DFT results

Within r2SCAN+rVV10, orthorhombic K2CuAs (Cmcm) is found to have a net magnetic moment μ of 0.00 μ_B/atom.